Simulation summary

| compound | space group | system | method | result |
|---|---|---|---|---|
| Be$_{2}$CdSSe$_{2}$ | Cmc2$_{1}$ | in the unit cell of Be$_{2}$ZnSSe$_{2}$ | PET-MAD-S 1.6 (machine-learned potential) | lowest optical phonon at the zone centre (negative if imaginary) 59.10 cm⁻¹ |
| CuYTe2 | R3m | on the lattice of CuInTe2 | DFT (r2SCAN) | lowest optical phonon at the zone centre (negative if imaginary) 15.44 cm⁻¹ |
| Ba$_{4}$SSe$_{3}$ | R$\bar{3}$m | in the unit cell of Pb$_{4}$SSe$_{3}$ | DFT (r2SCAN) | lowest optical phonon at the zone centre (negative if imaginary) 72.64 cm⁻¹ |
| SrCuGe$_{3}$ | I4mm | in the unit cell of SrPtGe$_{3}$ | SevenNet-0 (machine-learned potential) | lowest optical phonon at the zone centre (negative if imaginary) 57.47 cm⁻¹ |
| HfNiP | P$\bar{6}$m2 | under biaxial strain of +2.4% in the (0001) plane, other dimensions fixed | PET-OMAD-S (machine-learned potential) | lowest optical phonon at the zone centre (negative if imaginary) 127.3 cm⁻¹ |
| Pb$_{2}$SiGe$_{3}$ | Cm | P = 6 GPa | DFT (r2SCAN) | lowest optical phonon at the zone centre (negative if imaginary) 34.03 cm⁻¹ |
| PbBrI | R$\bar{3}$m | +2% equibiaxial strain in (0001) | HSE06+D3 | lowest optical phonon at the zone centre (negative if imaginary) 11.20 cm⁻¹ |
| HgSiS | Pmn21 | - | PET-OMAD-S (machine-learned potential) | lowest optical phonon at the zone centre (negative if imaginary) 41.44 cm⁻¹ |
| ZnScIrPt | F$\bar{4}$3m | - | DFT (PBEsol) | lowest optical phonon at the zone centre (negative if imaginary) 127.7 cm⁻¹; electron-phonon coupling constant λ 0.131; electrons' mean free path at 300 K 24.31 nm |
| Ti$_{2}$Cu$_{2}$Si$_{2}$AsP | P4mm | - | hybrid DFT (HSE06) | lowest optical phonon at the zone centre (negative if imaginary) 106.6 cm⁻¹ |
| Ga$_{3}$Al$_{2}$BN$_{6}$ | P3m1 | - | PET-OMat-S (machine-learned potential) | lowest optical phonon at the zone centre (negative if imaginary) 82.79 cm⁻¹ |
| ZrTi$_{2}$Se$_{6}$ | P$\bar{3}$m1 | - | rVV10 | lowest optical phonon at the zone centre (negative if imaginary) 23.61 cm⁻¹ |
| RbInSe | Cmcm | +2% [010] uniaxial strain | DFT (PBEsol) | lowest optical phonon at the zone centre (negative if imaginary) 42.75 cm⁻¹ |
| HfZrSi | P63/mmc | - | BEEF-vdW | lowest optical phonon at the zone centre (negative if imaginary) 84.95 cm⁻¹ |
| Hf3TaCN3 | P4/mmm | - | MACE-MPA-0 (machine-learned potential) | lowest optical phonon at the zone centre (negative if imaginary) 87.43 cm⁻¹ |
| GePb$_{3}$C$_{3}$Sn | Amm2 | - | HISS | lowest optical phonon at the zone centre (negative if imaginary) 28.62 cm⁻¹ |
| BaBi$_{2}$O$_{4}$ | C2/m | - | MACE-MPA-0+D3(BJ) (machine-learned potential) | lowest optical phonon at the zone centre (negative if imaginary) 34.83 cm⁻¹ |
| Co$_{4}$Zn | I4/m | - | PET-OMat-S (machine-learned potential) | lowest optical phonon at the zone centre (negative if imaginary) 166.8 cm⁻¹ |
| Nb$_{4}$CN$_{3}$ | P$\bar{3}$m1 | - | DFT (PBEsol) | lowest optical phonon at the zone centre (negative if imaginary) 114.3 cm⁻¹; resistivity from phonons at 300 K (in the basal plane) 17.57 μΩ cm; resistivity from phonons at 300 K (along c) 33.06 μΩ cm; electron-phonon coupling constant λ 0.282; electrons' mean free path at 300 K 9.546 nm |
| Na$_{2}$ScCl$_{5}$ | P4/mmm | - | DFT (r2SCAN) | lowest optical phonon at the zone centre (negative if imaginary) -103.8 cm⁻¹; mean electronic relative permittivity 2.539; long-wavelength refractive index (mean over directions) 1.593; birefringence (extraordinary less ordinary index) 0.024 |
| HgCN2 | I-42d | - | DFT (PBEsol) | lowest optical phonon at the zone centre (negative if imaginary) 18.58 cm⁻¹; mean electronic relative permittivity 4.690; long-wavelength refractive index (mean over directions) 2.166; birefringence (extraordinary less ordinary index) 0.832 |
| SbAsO4 | I41/a | - | DFT (r2SCAN) | lowest optical phonon at the zone centre (negative if imaginary) -96.74 cm⁻¹ |
| InB3As4 | P-4m2 | - | PET-MAD-S 1.6 (machine-learned potential) | lowest optical phonon at the zone centre (negative if imaginary) 71.44 cm⁻¹ |
| molybdenum diarsenide | Fd$\bar{3}$m | - | DFT (r2SCAN) | lowest optical phonon at the zone centre (negative if imaginary) 39.49 cm⁻¹ |